| compound | symmetry | functional | result | expt. |
|---|---|---|---|---|
| AgMg2GeTe4 | I-42m, #121 | r2SCAN+rVV10 | ρλ along the worst axis 80.3 ×10⁻¹⁶ Ω m² | - |
| Zn4Ga4Al3 | P-1, #2 | r2SCAN meta-GGA | dip position in the reflection spectrum 650 nm; reflectivity at the dip 81 % | - |
| Rb2AgGdF6 | Fm-3m, #225 | r2SCAN meta-GGA | formation enthalpy -3.1 eV per atom | - |
| C16H14IN5 | P21, #4 | r2SCAN+rVV10 | electron DOS mass m_de 10 m_0; effective density of states in the conduction band at 300 K 8.3e+20 per cm³; gap to the next-higher conduction band 0.00 eV; valence-band hole effective mass 11 m_0; density of states effective mass of holes 6.7 m_0; effective valence band density of states (300 K) 4.4e+20 per cm³ | - |
| LiLa2AsO6 | C2/m | r2SCAN meta-GGA | La NQCC (absolute value) 31.6 MHz; highest La NQR frequency 6.32 MHz; EFG tensor eigenvalue V_zz for As 0.32 ×10²¹ V/m²; asymmetry parameter of the electric field gradient at As 0.94; As NQCC (absolute value) 2.42 MHz; highest As NQR frequency 1.38 MHz | - |
| CaEu3V4O12 | Pm, #6 | r2SCAN+U | mean atomic volume 11 A^3/atom | - |
| MgAgCd2 | Pmmn, #59 | r2SCAN meta-GGA | R at λ = 450 nm 80 %; R at λ = 550 nm 78 %; R at λ = 633 nm 75 %; R at λ = 650 nm 73 % | - |
| LiY2Ti2O5S2 | Immm, #71 | r2SCAN meta-GGA | R at λ = 450 nm 19 %; R at λ = 550 nm 16 %; R at λ = 633 nm 13 %; R at λ = 650 nm 13 % | - |
| Sc2PtB6 | Pbam | r2SCAN meta-GGA | ratio of absorption cross-section to particle volume for a small sphere suspended in water at wavelengths of 400 to 700 nm 14 μm²/μm³; ratio of absorption cross-section to particle volume for a small sphere suspended in water at wavelengths of 700 to 1350 nm 8.0 μm²/μm³ | - |
| K2HfBr4Cl2 | C2/m | r2SCAN+rVV10 | convex hull distance ΔE_hull 6 meV atom⁻¹; atomization energy per atom 3.88 eV per atom; calculated density 3.97 g cm⁻³; energy of formation including the spin-orbit interaction -1.984 eV per atom | - |
| C2H9GaN2 | Cc, #9 | r2SCAN+rVV10 | per-atom electron population of the occupied N(2p) states 3.5; centre of gravity of the occupied N 2p states with respect to the top of the valence band -4.62 eV; per-atom electron population of the occupied H(1s) states 0.8; centre of gravity of the occupied H 1s states with respect to the top of the valence band -4.76 eV; per-atom electron population of the occupied Ga(4s) states 0.9; centre of gravity of the occupied Ga 4s states with respect to the top of the valence band -6.36 eV | - |
| Sc2IrZn | P4/mmm, #123 | r2SCAN meta-GGA | orbital-resolved DOS at E_F for Sc 3d (eV⁻¹ per Sc atom) 0.48; orbital-resolved DOS at E_F for Ir 5d (eV⁻¹ per Ir atom) 0.17; orbital-resolved DOS at E_F for Zn 3d (eV⁻¹ per Zn atom) 0.013 | - |
| Fe2Rh4GaAl | P4/mmm, #123 | r2SCAN meta-GGA | ratio of absorption cross-section to particle volume for a small sphere suspended in water at wavelengths of 400 to 700 nm 9.5 μm²/μm³; ratio of absorption cross-section to particle volume for a small sphere suspended in water at wavelengths of 700 to 1350 nm 4.3 μm²/μm³ | - |
| rock-salt ytterbium(II) sulfide | - | r2SCAN meta-GGA | bulk modulus B 68 GPa | bulk modulus = 74 GPa |
| TiZn | Pmma, #51 | r2SCAN meta-GGA | Ti–Zn nearest-neighbor distance 2.76 angstrom | - |
| Ba6NiAg3 | P21/c, #14 | r2SCAN meta-GGA | mean atomic volume 42 A^3/atom | - |